We ran hybrid DFT (HSE06) on the neutral Si(i) defect in tugtupite (AlBeNa4Si4O12Cl) (calculated in a cell of 46 atoms) and found that its calculated widest gap near the Fermi level is 2.847 eV, its calculated gap between filled and empty levels is 2.538 eV, its net spin moment of the cell is 2 μB and its largest spin moment on one atom is 0.560 μB.
We ran hybrid DFT (HSE06) on a slab cut parallel to the (11-20) plane of Ti2O3 (about 8 Å thick, with selenium in place of the outermost oxygen) and found that its density of states within about 0.2 eV of the Fermi level is 0.373 states/eV per atom.
We ran r2SCAN+D3(BJ) on a sheet of VTe2 (R3m) (2 layers) and found that its mean distance to the nearest neighbour is 2.707 Å, its height between the outermost atoms is 10.37 Å and its mean spacing of the layers is 6.900 Å.
We ran DFT (r2SCAN) on the Fe(Mn) defect in Mn2W (Fd-3m, No. 227) (1-in-16 replacement) and found that its density of states within about 0.4 eV of the Fermi level is 1.187 states/eV per atom.
We ran PET-MAD-S 1.6 (machine-learned potential) on the neutral V(Pb) defect (site 2 of 4) in ZnSnPb4Te6 (P1, No. 1) (36-atom supercell, referenced to the pure elements) and found that its defect formation energy is 1.27 eV.
We ran DFT (r2SCAN) on Pd4Si (Fdd2) and found that its lattice constant a is 9.485 Å, its lattice constant b is 10.64 Å and its lattice constant c is 6.024 Å.
When Cu8Pt3 (C2/m, No. 12) is calculated with DFT (r2SCAN), the lattice constant a is 8.192 Å, the lattice constant b is 3.716 Å and the lattice constant c is 9.469 Å.
When W4MoTa3B4 (Amm2, No. 38) is calculated with PET-OMat-S (machine-learned potential), the shear modulus (Hill average) is 161.0 GPa, the Young's modulus (Hill average) is 405.9 GPa, the highest zone-centre vibration of the computed cell is 577.6 cm⁻¹, the energy of mixing from TaWB and MoWB in the P4/mbm structure is 2.512 meV/atom, the Poisson's ratio (Hill average) is 0.260 and the longitudinal speed of sound in a polycrystal is 5.726 km/s.
When Cu2AsSe2S (Cmc2_1, No. 36) is calculated with DFT (PBEsol) (remark: without LO-TO splitting), the top optical phonon is 339 cm⁻¹.
We ran DFT (PBEsol) on a neutral B interstitial in LaCuPdSb2 (P4/nmm) (40-atom cell, from the pure elements) and found that its defect formation energy is 2.28 eV.
When TiNiO3 (R-3) is measured, the ordered moment is 2.3 μB (for Ni, neutron diffraction). When ilmenite-type TiNiO3 is calculated with N12-SX, the largest spin moment on one atom is 1.691 μB and the median energy of the optical transitions is 7.817 eV.
We ran DFT (r2SCAN) on Sn3Sb2Se6 (P-31m, No. 162) (remark: doubtful) and found that its density of states within about 0.4 eV of the Fermi level is 0.121 states/eV per atom.
When the Ta(V) defect in Ni3VSe4 (P-43m, No. 215) (1-in-4 replacement) is calculated with r2SCAN-L, the density of states within about 0.4 eV of the Fermi level is 0.874 states/eV per atom.
When NbHfN2 (Pbcm, No. 57) is calculated with HISS, the density of states within about 0.4 eV of the Fermi level is 0.220 states/eV per atom.
We ran DFT (PBEsol) on AlAgYCa(110) surface (F-43m, No. 216) (12.8 Å thick) and found that its surface energy is 0.96 J/m².
When the (100) surface of MgAg2SiTe4 (I-42m) (15.7 Å film) is calculated with SCAN, the calculated smallest direct gap is 0.839 eV.
When Pb substituting for Sc in thortveitite-type Sc2Ge2O7 (C2/m) (25% Pb) is calculated with AK13, the net spin moment of the cell is 0.972 μB and the largest spin moment on one atom is 0.305 μB.
We ran vdW-DF-cx on Al2GaPSb2 (Imm2, No. 44) and found that its calculated band gap is 0.49 eV.
When SnPd5(100) surface (C2/m, No. 12) (12.4 Å thick) is calculated with DFT (r2SCAN), the mean distance to the nearest neighbour is 2.732 Å, the distance between the film's outermost nuclei is 10.90 Å and the shortest distance between two atoms is 2.697 Å.
We ran DFT (r2SCAN) on the neutral Pd(Pt) defect in PdPtRhCr (Pm, No. 6) (calculated in a cell of 32 atoms) and found that its density of states within about 0.4 eV of the Fermi level is 0.821 states/eV per atom, its net spin moment of the cell is 0.000 μB and its largest spin moment on one atom is 2.817 μB.
We ran hybrid DFT (HSE06) on InKSe(001) surface (Cmcm, No. 63) (13.0 Å thick) and found that its electron affinity is 2.77 eV.
When the Au(Pd) defect in AgPdLa2Sb4 (P-4m2, No. 115) (1-in-4 replacement) is calculated with hybrid DFT (HSE06), the density of states within about 0.4 eV of the Fermi level is 0.361 states/eV per atom.
We ran DFT (PBEsol) on Ag6Au8Pt (R-3, No. 148) (remark: without LO-TO splitting) and found that its top optical phonon is 178 cm⁻¹.
We ran DFT (PBEsol) on GaZn4Ti4Zr4Si3 (I222, No. 23) and found that its density of states within about 0.4 eV of the Fermi level is 0.709 states/eV per atom and its energy of mixing from ZrTiZnGa and ZrTiZnSi in the I-4m2 structure is -3.594 meV/atom.
When Ni substituting for Zn in ZnO (F-43m) (1 in 27) is calculated with SOGGA (remark: doubtful: it includes the strain energy of another functional's geometry), the substitution energy is 2.44 eV.
When the Sn(Ti) defect (site 1 of 2) in BiTi4N2S (P-6m2, No. 187) (1-in-16 replacement) is calculated with DFT (LDA), the density of states within about 0.4 eV of the Fermi level is 0.546 states/eV per atom.
We ran r2SCAN+SOC on Cu3Ag2(100) surface (P4/mmm, No. 123) (9.8 Å thick) and found that its work function is 4.14 eV.
We ran DFT (r2SCAN) on the neutral Ta(Mo) defect in MoTa2 (P-3m1, No. 164) (calculated in a cell of 36 atoms) and found that its mean outward shift of the defect site's first shell of neighbours is 0.043 Å and its largest shift of a host atom is 0.057 Å.
We ran TASK on BeP2(001) surface (P2_1/c, No. 14) (10.3 Å thick) and found that its ionization potential is 5.33 eV.
We ran DFT (LDA) on the Ga(Hg) defect (site 1 of 2) in Zn2Hg2MgTe5 (R3m, No. 160) (1-in-8 replacement) (remark: doubtful: it includes the strain energy of another functional's geometry) and found that its substitution energy is 0.34 eV.
When GaCu2RhSc4 (R-3m, No. 166) is calculated with BLYP, the calculated band gap is 0.00 eV.
We ran DFT (PBEsol) on the neutral Cs(Au) defect in AuCsTe (Pmma, No. 51) (24-atom supercell, referenced to the pure elements) and found that its defect formation energy is -0.18 eV.